Computed values

Compound, Symmetry, Case, Theory, Remark, Result
in-layer Fe interstitial defect in free-standing ML 2H-WSe2, -, -, r2SCAN+rVV10, the same atoms are lower as another defect; such values missed their lab check, transition level above valence band (0/-1) 1.32 eV; transition level below conduction band (0/-1) 0.38 eV; transition level relative to the vacuum level (0/-1) -4.02 eV
wurtzite aluminum nitride, -, Cr atom occupying an Al lattice site (CrAl), DD-RSH-CAM, less sure for a partly filled d or f shell; this method missed its lab check, transition level above valence band (+1/0) 2.49 eV; transition level below conduction band (+1/0) 3.91 eV; transition level above valence band (0/-1) 3.98 eV; transition level below conduction band (0/-1) 2.41 eV; transition level above valence band (-1/-2) 6.00 eV; transition level below conduction band (-1/-2) 0.39 eV
an extra Al atom in amorphous SiBCN with 8% H, -, mean over cells' lowest sites, DFT-r2SCAN, "not checked against measurements; the glass is a bond-switching model; the guest binds to a flaw of the glass in some cells; a charge between them is left out, as it didn't stay on the guest; inside a band", transition level above valence band (+3/+1) -0.04 eV
ZrO2, Pca21, interstitial Ar, DFT-HSE06, the carriers may be the host's own; a lower state may be missing; a charge may not be stable; the host's gap may be too narrow; the guest may have taken a host atom's site; this method missed its lab check, transition level above valence band (+4/+2) 0.62 eV; transition level below conduction band (+4/+2) 4.91 eV
WO3 (tungsten trioxide), P21/c, Mo atom occupying a W lattice site (MoW), r2SCAN with HSE06 band edges, less sure for a partly filled d or f shell; the carriers may be the host's own; a charge may not be stable; the host's gap is unsure, transition level above valence band (+2/0) 0.65 eV; transition level below conduction band (+2/0) 2.46 eV
an adatom of O on free-standing monolayer GeS (puckered), -, -, r2SCAN+rVV10, the same atoms are lower as another defect; one charge is never the lowest in HSE06 (negative U); such values missed their lab check, transition level above valence band (0/-1) 1.97 eV; transition level below conduction band (0/-1) 0.01 eV; transition level relative to the vacuum level (0/-1) -3.36 eV
Al7BN8, Cm, "Ta atom occupying a B lattice site (TaB), chemically ordered alloy", r2SCAN with HSE06 band edges, "spin-orbit coupling matters here, and is left out; less sure for a partly filled d or f shell; the carriers may be the host's own; a charge may not be stable; the host's gap may be too narrow", transition level above valence band (0/-1) 4.82 eV; transition level below conduction band (0/-1) 0.26 eV
α-gallium nitride, -, "Re atom occupying a Ga lattice site (ReGa), total magnetization (μB): 1 for q = +1, 0 for q = 0", DD-r2SCAN, -, transition level above valence band (+1/0) 3.12 eV; transition level below conduction band (+1/0) 0.57 eV
interstitial oxygen in amorphous indium gallium oxide (In:Ga = 1:5), -, "site where the 0 charge state forms a peroxide anion, each O coordinated to two Ga, at 1.99 and 2.07 Å for one O and 1.88 and 2.34 Å for the other", HSE06 (relaxed in HSE06), "a learned potential made the glass; not checked against measurements, and a related check on crystals missed; one site in one model", transition level above valence band (0/-2) 1.19 eV
3R-MoS2, R3m, Zr on Mo's site, DFT-HSE06, less sure for a partly filled d or f shell, transition level above valence band (-1/-2) 0.54 eV; transition level below conduction band (-1/-2) 0.79 eV
As2Se3 (arsenic triselenide), C2/m, "Ru atom occupying an As lattice site (RuAs), 4i lattice site, nearest-neighbour shell of 6 Se atoms, mean separation 2.68 Å", G0W0@r2SCAN + r2SCAN+rVV10 relaxation energies, less sure for a partly filled d or f shell; not converged with the cell's size; not checked against measurements, transition level above valence band (0/-1) 0.66 eV
"Zn_i in CDO (SiCOH), CH3/Si = 2/3", -, "lowest-energy site per supercell, averaged over supercells", HSE06 on r2SCAN geometries, not checked against measurements; the glass is a bond-switching model, transition level above valence band (+2/0) 2.73 eV
2H-molybdenum diselenide, -, La atom occupying a Mo lattice site (LaMo), DD-RSH-CAM, the carriers may be the host's own; less sure for a partly filled d or f shell; this method missed its lab check, transition level above valence band (-1/-2) 0.77 eV; transition level below conduction band (-1/-2) 0.62 eV
hexagonal boron nitride, -, W atom occupying a B lattice site (WB), DFT-HSE06, "spin-orbit coupling matters here, and is left out; less sure for a partly filled d or f shell; a charge may not be stable; the host's gap may be too narrow", transition level above valence band (-1/-2) 5.46 eV; transition level below conduction band (-1/-2) 0.06 eV
CaF2 (calcium fluoride), Fm-3m, Mg atom occupying a Ca lattice site (MgCa), DFT-HSE06, the carriers may be the host's own; a charge may not be stable; the host's gap may be too narrow, transition level above valence band (0/-2) 9.24 eV; transition level below conduction band (0/-2) 0.20 eV
cristobalite-like GeSe2, I-42d, Ti on Ge's site, DFT-HSE06, less sure for a partly filled d or f shell; the host's gap may be too narrow; this method missed its lab check, transition level above valence band (0/-1) 1.53 eV; transition level below conduction band (0/-1) 0.95 eV
monoclinic hafnium oxide, P21/c, Si atom occupying a Hf lattice site (SiHf), G0W0@r2SCAN + r2SCAN relaxation energies, the carriers may be the host's own; a charge may not be stable; the host's gap may be too narrow; the carriers probably lie mostly on the host's atoms; not converged with the cell's size; not checked against measurements, transition level above valence band (+4/+3) 0.82 eV
"ruthenium interstitial in hydrogenated silicon nitride glass (SiN:H), 20 at.% hydrogen", -, "lowest-energy site per supercell, averaged over supercells", DD-PBE0 on r2SCAN geometries, not checked against measurements; the glass is a bond-switching model, transition level above valence band (+2/+1) 2.04 eV; transition level above valence band (+1/0) 2.54 eV; transition level above valence band (0/-1) 3.62 eV
c-silicon, -, "pair made of a substitutional C impurity and a H interstitial defect (C_{Si}–H_{i}), total magnetization (μB): 0 for q = +1, 1 for q = 0", DFT-HSE06, -, transition level above valence band (+1/0) 0.23 eV; transition level below conduction band (+1/0) 0.91 eV
3C-silicon carbide, F-43m, "H interstitial defect (H_{i}), most favourable atomic arrangement for each defect charge", DFT-HSE06, not checked against measurements, transition level above valence band (+1/-1) 1.75 eV; pressure coefficient of the transition level's height above the valence band (+1/-1) 2 meV/GPa; pressure coefficient of the transition level's depth below the conduction band (+1/-1) -5 meV/GPa
hexagonal lanthanum oxide, P-3m1, Ru atom occupying a La lattice site (RuLa), DD-RSH-CAM, less sure for a partly filled d or f shell; r2SCAN misplaces the host's 4f levels; the host's gap may be too wide, transition level above valence band (-2/-3) 5.13 eV; transition level below conduction band (-2/-3) 1.16 eV
wurtzite beryllium oxide, P63mc, Ti atom occupying a Be lattice site (TiBe), DFT-HSE06, less sure for a partly filled d or f shell; the host's gap may be too narrow; this method missed its lab check, transition level above valence band (+2/+1) 3.27 eV; transition level below conduction band (+2/+1) 6.29 eV; transition level above valence band (+1/0) 5.41 eV; transition level below conduction band (+1/0) 4.16 eV; transition level above valence band (0/-1) 8.24 eV; transition level below conduction band (0/-1) 1.32 eV
1T-hafnium disulfide, P-3m1, Sn atom occupying a Hf lattice site (SnHf), r2SCAN+rVV10 with HSE06 band edges, a charge may not be stable, transition level above valence band (0/-1) 1.51 eV; transition level below conduction band (0/-1) 0.35 eV; transition level above valence band (-1/-2) 1.64 eV; transition level below conduction band (-1/-2) 0.22 eV
adatom of H on free-standing monolayer WS2 (2H) under 2% biaxial compression, -, -, rev-vdW-DF2, such values missed their lab check, transition level above valence band (0/-1) 1.59 eV; transition level below conduction band (0/-1) 0.28 eV; transition level relative to the vacuum level (0/-1) -4.25 eV